First-principles data

MgZnSn [Cmc21], Co substituting for Zn, 1 in 8 | DFT-LDA | density of states within about 0.4 eV of the Fermi level 0.338 states/eV per atom
rhombohedral Pt3Cu2 [R-3m, No. 166] | HSE06 hybrid DFT (remark: doubtful: it includes the strain energy of another functional's geometry) | energy of formation -0.19 eV/atom
tetragonal Y2PdGa(110) surface [P4/mmm, No. 123], film thickness 4.9 Å | HSE06 hybrid DFT | work function 3.39 eV
TiRu2Ni3Al4, film with its surfaces parallel to the (110) planes, thickness ≈ 8 Å, Si substituted for the outermost Al | GGA-PBEsol | work function 4.75 eV
monoclinic La4Zr3ScBi2Sb2 [C2, No. 5] | r2SCAN meta-GGA | density 7.309 g/cm³ | mean distance to the nearest neighbour 3.152 Å | lattice constant a 6.343 Å | lattice constant b 17.35 Å | lattice constant c 6.342 Å | β of the conventional cell 90.16 °
triclinic nickel tetrafluoride [P-1, No. 2], O-on-F substitution (3-fold site), 1 out of 28 | DFT-LDA | calculated widest gap near the Fermi level 0.435 eV | calculated gap between filled and empty levels 0.395 eV
monoclinic SrMnZrN3(010) surface [P21/m, No. 11], film thickness 9.9 Å | r2SCAN meta-GGA | net moment 0.39 μB/atom
monoclinic Ta2SnO6 [C2/c, No. 15] | r2SCANh | calculated widest gap near the Fermi level 3.030 eV | calculated gap between filled and empty levels 3.030 eV
hexagonal WRh3(10-10) surface [P63/mmc, No. 194], film thickness 14.1 Å | PET-OMAD-S (machine-learned potential) | surface energy 2.58 J/m2
wolframite-type indium vanadate, Be-on-In substitution, 1 out of 4 | r2SCAN meta-GGA | net spin moment of the cell 0.999 μB | largest spin moment on one atom 0.705 μB
W7Mo [R-3m], neutral Mo-on-W antisite (site 1 of 3), 32-atom cell | GGA-PBEsol | density of states within about 0.4 eV of the Fermi level 0.505 states/eV per atom
ordered AlP0.5As0.5, film with its surfaces parallel to the (110) planes, thickness ≈ 8 Å, N substituted for the outermost As | GGA-PBEsol | mean distance to the nearest neighbour 2.116 Å | height between the outermost atoms 6.056 Å | distance from a replaced site to the nearest atom of the rest of the film 1.870 Å
orthorhombic NbW3Mo(010) surface [Fmm2, No. 42], film thickness 9.0 Å | HSE06 hybrid DFT | density of states within about 0.2 eV of the Fermi level 0.588 states/eV per atom
gamma-molybdenum monocarbide, Bi-on-Mo substitution, 1 out of 18 | HSEsol | density of states within about 0.4 eV of the Fermi level 0.184 states/eV per atom
HgIn2PbCl4 [C2/m] | r2SCAN meta-GGA | mean electron mass 0.41 m_e
tetragonal CaYPt2(110) surface [P4/mmm, No. 123], film thickness 7.3 Å | GGA-PBEsol (remark: doubtful) | density of states within about 0.2 eV of the Fermi level 0.574 states/eV per atom
rhombohedral Ga7Te10 [R32, No. 155], Ti-on-Te substitution (site 4 of 5), 1 out of 20 | HSE06 hybrid DFT | calculated widest gap near the Fermi level 0.980 eV | calculated gap between filled and empty levels 0.980 eV
CdI2-type hafnium diselenide | r2SCAN+D3(BJ) | lattice constant a 3.745 Å | lattice constant c 6.198 Å | density 7.422 g/cm³ | mean distance to the nearest neighbour 2.662 Å | mean spacing of the layers 6.198 Å; vs expt.: a = 3.733, c = 6.146 Å (C6), density 7.46 g/cm³
orthorhombic NaH3Si2O6 [Fdd2, No. 43] | AK13 | mean electronic relative permittivity 2.144 | long-wavelength refractive index (mean over directions) 1.464; vs expt.: refractive index 1.494 (grumantite, at 589 nm, least principal value)
cubic Zr4Ag3Pd5Sn4 [P-43m, No. 215] | mBEEF | volume 18.2 Å³/atom
tetragonal Ca6VS7O [I4mm, No. 107] | HSE06 hybrid DFT | calculated band gap 2.66 eV
triclinic Cs4CuNi3As4 [P1, No. 1] | PET-OMat-S (machine-learned potential) | shear modulus (Hill average) 11.26 GPa | Young's modulus (Hill average) 28.74 GPa | highest zone-centre vibration of the computed cell 323.2 cm⁻¹ | energy of mixing from CsCuAs and CsNiAs in the C2/m structure 6.201 meV/atom | Poisson's ratio (Hill average) 0.276 | longitudinal speed of sound in a polycrystal 2.767 km/s
cubic MgIrPtZn [F-43m, No. 216] | r2SCAN meta-GGA | lattice constant a 6.112 Å
monoclinic VSnSe4 [P2/m, No. 10] | r2SCAN+rVV10 | net moment 0.19 μB/atom
monoclinic Sr4PBr5 [C2/m, No. 12] | optB88-vdW | calculated band gap 2.27 eV
full-Heusler MnCo2Ge, Al-on-Mn substitution, 12.5% Al substitution | r2SCAN meta-GGA | density of states within about 0.4 eV of the Fermi level 0.371 states/eV per atom | spin polarisation near the Fermi level 52.94 % | net spin moment of the cell 36.3 μB | largest spin moment on one atom 3.284 μB
AgBi2F8 [C2/m] | r2SCAN meta-GGA | elastic Debye temperature 270.0 K
VRu2Si [P4/mmm], Mo substituting for V, 1 in 8 | optB88-vdW | net spin moment of the cell 5.236 μB | largest spin moment on one atom 0.885 μB
AgSbOS [P4/nmm] | r2SCAN+D3(BJ) | volume 16.5 Å³/atom
triclinic Mo4S6TeSe [P1, No. 1] | BEEF-vdW (remark: doubtful: it includes the strain energy of another functional's geometry) | energy of formation -0.75 eV/atom
RuNi3Si8 [Fmmm], neutral Ni interstitial, 24-atom cell, from the pure elements | HSE06 hybrid DFT (remark: doubtful: it includes the strain energy of another functional's geometry) | defect formation energy 0.09 eV
monoclinic FeCo3B4 [Pm, No. 6], neutral Co vacancy defect (site 2 of 3), 32-atom supercell, referenced to the pure elements | GGA-PBEsol | defect formation energy 1.84 eV